Calculated properties

compound, space group, system, method, remark, result
CuAu-ordered GaAlAs2, P-4m2, "interstitial K, an ordered alloy", DD-RSH-CAM, this charge state isn't settled, "d_min(K–As), q = -1 2.87 angstrom"
aqueous complexation reaction [Ga(H2O)6]³⁺ + Br⁻ = [GaBr(H2O)5]²⁺ + H2O, -, -, ωB97M-V/SMD//B3LYP-D4 with 12 explicit outer waters, this method missed its lab check; the method's mean absolute error on like measurements is 1.8 log units, log stability constant (log₁₀ K) at 25 °C -2.6; standard reaction free energy ΔG° at 25 °C 14.9 kJ mol⁻¹
N on O's site in amorphous InGaZnO4 (cooled at 3 K/ps), -, "charge -1, as a nitride ion, with N bonded to Ga at 1.84 Å, Zn at 1.92 Å, Zn at 2.01 Å, In at 2.14 Å", r2SCAN meta-GGA, a learned potential made the glass, wavenumber of the highest harmonic normal mode of the defect in a frozen host 708 cm⁻¹; Bader charge of that N -1.55 e
the gas-phase dissociative electron attachment e⁻ + TiCl2(NH2) → TiCl(NH2) + Cl⁻, -, -, CCSD(T)//ωB97X-D3(BJ), not checked against measurements, thermodynamic threshold energy at 0 K 1.43 eV
"amorphous SiO2 dried to 1.4 free OH per nm², with strained Si atoms exposed", -, "reaction GeH4 → GeH3* + H* (opening one of the surface's Si-O bonds), slab cell with a surface area of 1.45 nm²", HSE06-D3(BJ)//r²SCAN+rVV10, not checked against measurements; one patch of a glass that a learned potential made; the slab has a lower form, adsorbed-product state energy with respect to the isolated reactants -1.16 eV
gaseous Nb(O)Me⁻, -, "quartet, anion of: methyloxoniobium", ωB97X-D3(BJ), a ground state's spin is unsure, zero-point energy 0.967 eV; lowest normal-mode frequency (harmonic) 108 cm⁻¹; harmonic wavenumber of the highest-frequency mode 3076 cm⁻¹
gaseous Ni(acac), -, name: (acetylacetonato)nickel, binary-encounter-Bethe (BEB) theory on Hartree-Fock orbitals with an ωB97M-V threshold, not checked against measurements; Hartree-Fock's electronic state may differ from DFT's, maximum total electron ionization cross section σ_max 15.4 Å²; electron energy at the peak of the ionisation cross section 88 eV
isolated slab with 6 metal-atom layers built from bulk ferroelectric Pca21 Hf0.5Zr0.5O2 in the (001) orientation, -, "polar axis c, Hf and Zr in alternate planes, 1×2 cell, with 2 × (OH⁻ added on the positive face and H⁺ added on the negative face), doped with 2 Y for Hf and 1 O vacancy per 53 Å² cell, dopants in the outermost cation layer at the polarization's negative face", one-shot HSE06 on r²SCAN+rVV10 orbitals and geometries, not checked against measurements, ΔE_sol (host + bixbyite Y2O3 → doped host + monoclinic HfO2) -0.371 eV per Y
amorphous oxide with a metal composition of In:Ga:Zn = 2:1:2, -, "O atom (of a hydroxyl; neighbours Zn at 2.10 Å (which has 4 O), In at 2.19 Å (6 O), In at 2.19 Å (5 O); H at 0.995 Å; 0.99 Å from the defect) at interstitial H (charge -1; as a hydroxyl; nearest metals In at 2.6 Å, Zn at 2.7 Å, In at 2.7 Å, In at 2.7 Å and In at 2.8 Å)", r2SCAN meta-GGA, "such values missed their lab check; a learned potential made the glass; it may ionize in a larger cell; metals trap two of the electrons, and in HSE06 such forms are almost never as stable as charge +1; includes a lasting rearrangement of the glass", ¹⁷O quadrupole coupling C_Q (eQV_zz/h) -4.59 MHz; quadrupolar asymmetry parameter η_Q 0.76
Al3Sc (scandium trialuminide), Pm-3m, "(110)-oriented surface, L12 structure, 17.3 Å slab, relaxed in the 1×1 cell, cut between atomic planes 1.44 Å apart, with Al and Sc outermost on one side and Al on the other, on the side cut with Al and Sc outermost, for the outermost Al atom", r2SCAN meta-GGA, -, z − z_bulk (z along the outward surface normal) 0.02 angstrom; in-plane displacement from the bulk position 0.00 angstrom; QTAIM atomic charge -0.48 e; shortest Al-Al interatomic distance 2.852 angstrom
Si2H6 adsorbed on bare Rh(111), -, "coverage 1.01 per nm², reacted: split into Si2H2 (on Rh) and 4 × H (on Rh), 4 Si-H bonds opened", rev-vdW-DF2, -, shortest bond from adsorbate Si to surface Rh 2.27 angstrom
gas-phase metathesis WF6 + Al(N(CH3)2)3 → W(N(CH3)2)F5 + Al(N(CH3)2)2F, -, -, transition-state theory with Eckart tunneling on PW6B95-D3(BJ)//ωB97X-D3(BJ), "not checked against measurements; overstated, as the saddle lies below the reactants", log₁₀[k_∞(100 °C)/(cm³ molec⁻¹ s⁻¹)] -13.5; log₁₀[k_∞(200 °C)/(cm³ molec⁻¹ s⁻¹)] -13.8; log₁₀[k_∞(300 °C)/(cm³ molec⁻¹ s⁻¹)] -14.0; log₁₀[k_∞(400 °C)/(cm³ molec⁻¹ s⁻¹)] -14.1
rutile TiO2 with 1 Si for Ti in 8 formula units, -, "(101) film clamped to the lattice of SnO2, space group P1, the ideal rutile cell's axes", DFT-LDA, "the same calculation in r2SCAN+rVV10 missed its lab check; the cell is polar, so this may be a frozen ferroelectric's response; r2SCAN+rVV10 missed a lab check of how strain shifts anatase's soft mode; undoped rutile TiO2 comes out much too soft", ω_soft (E ∥ a) 93 cm⁻¹; soft-mode frequency (E ∥ b) 67 cm⁻¹; soft-mode wavenumber along c 116 cm⁻¹; fraction of the a-axis ionic permittivity due to the soft mode 0.24; soft-mode fraction of the ionic dielectric constant along b 0.28; ratio of the soft-mode dielectric strength to the ionic permittivity along c 0.26
amorphous Al2O3 with one added Na atom, -, "charge state +1, E_F at midgap, averaged over the lowest-energy site of each cell", r²SCAN+rVV10 on r²SCAN geometries, not checked against measurements; a learned potential made the glass, formation energy in the Na-rich limit (bulk Na reference) -1.70 eV; solution energy referenced to the isolated Na atom -2.84 eV
adsorbate-free Mo (110) facet, -, "Cl atom (in BCl2; bonded to B, and to Mo of the surface) of the adsorbed product of the step BCl3 → BCl2* + Cl*, surface coverage 0.89 nm⁻²", r²SCAN on r²SCAN+rVV10 geometries, the product may have lower forms, "ground-state QTAIM charge of Cl -0.70 e; Bader charge on core-ionised Cl, counting the hole's positive charge -0.10 e; number of electrons gained by the adsorbate on core-hole formation from Bader analysis, which overestimates the charge transfer 0.70"
gas-phase reaction Al(CH3)2I → Al(CH3) + CH3I, -, -, CCSD(T)//PBE0-D3(BJ), not checked against measurements, ΔH_r(T = 298 K) 310.3 kJ mol⁻¹
the gas-phase insertion RhCl3 + SiH2 → Rh(SiH2Cl)Cl2, -, -, CCSD(T)//ωB97X-D3(BJ), the same calculation in ωB97M-V missed its lab check on transition metals' reaction enthalpies; a ground state's spin is unsure, ΔH_r(T = 298 K) -403.1 kJ mol⁻¹
NiAl(110) surface carrying 1.1 F atoms per nm² on its terrace, -, "etch step *Ni + *F → NiF(g) (the Ni is an adatom, and takes F from the terrace), A = 0.92 nm² per surface cell", r²SCAN+rVV10, not checked against measurements; another form of the site takes a further ligand with no barrier; the open-shell product is less sure, energy change of reaction through to fully separated products 3.84 eV
diamond cubic Si, Fd-3m, "As on Si's site next to interstitial Cl, charge 0, atom: Si with 1 Cl at 2.06 Å and 3 Si at 2.32 to 2.33 Å, 2.1 Å from the defect", PBEsol ΔSCF on r²SCAN geometries, such values missed their lab check; one k-point can split like atoms by about 0.3 eV; the frozen core may make Si's shifts 10 to 20% too large, Si 2p core-level shift relative to the perfect crystal 0.33 eV
"W native oxide, modeled as a-WO3 with 4.1 OH/nm²", -, "reaction O-H* + Ru(dmbd)(CO)3 → O-Ru(CO)3(dmbd·H)* (Ru(dmbd)(CO)3 = tricarbonyl(2,3-dimethylbutadiene)ruthenium), lateral cell area 1.46 nm², under 10 Pa of gas", transition-state theory on optB88-vdW//r²SCAN+rVV10, "r2SCAN+rVV10 missed its lab check on sticking probabilities; a lower path may exist; one patch of a glass that a learned potential made; the product can fall back, so it assumes a further step that takes 1 s", "lg(r_net / s⁻¹) per site, competing pathways excluded, T = 150 °C -4.5; lg(r_net / s⁻¹) per site, competing pathways excluded, T = 250 °C -6.5; lg(r_net / s⁻¹) per site, competing pathways excluded, T = 350 °C -7.9; lg(r_net / s⁻¹) per site, competing pathways excluded, T = 450 °C -8.9"
amorphous Ga-Zn oxide (Ga:Zn = 1:5), -, "O atom (bonded to 4 Zn; 3.47 Å from the defect) at an O vacancy (charge 0; the missing O was bonded to 1 Ga and 3 Zn; nearest metals Zn at 1.3 Å, Zn at 1.6 Å, Zn at 1.8 Å, Ga at 2.3 Å and Zn at 3.3 Å)", LAK on r²SCAN geometries, such values missed their lab check; a learned potential made the glass, ¹⁷O quadrupole coupling C_Q (eQV_zz/h) -3.61 MHz
polar orthorhombic Hf0.5Zr0.5O2 (space group Pca2₁), -, "coherently strained (101) film, +3% biaxial, disorder represented by one Hf16Zr16O64 quasirandom cell, single ferroelectric domain, 1-axis long, 3-axis parallel to the fluorite-referenced polarization", r²SCAN+rVV10, not checked against measurements; functionals disagree widely, piezoelectric coefficient e33 -2.29 C/m2
a free-standing (111) film of 5 cation layers cut from monoclinic (P21/c) ZrO2, -, with 5 H2O taken up on each face per 49 Å² cell, PBEsol on r²SCAN+rVV10 geometries, not checked against measurements, energy measured from the monoclinic (P21/c) bulk and a reservoir of free H2O at 0 K -162.9 meV per cation
In–O bond-breaking reaction of the In2O3 model cluster In(OH)2(H2O)-OIn(OH)2(H2O) with AcOH in water, -, "3 additional explicit water molecules, 1 M etchant, pathway in which the metal first binds the incoming group", LC-ωPBE-D3(BJ)/SMD//B3LYP-D4, "this method missed its lab check; the change with temperature is unreliable; the metal has fewer neighbors than in many solids, so may react far more easily than its film; the metal may hold too few waters; ωB97M-V's barriers on metals are below measured ones; forms with a further bridge, which can be much lower, were left out", log10(k_Eyring/s⁻¹) per bond at 80 °C with 1 mol/L etchant 6.7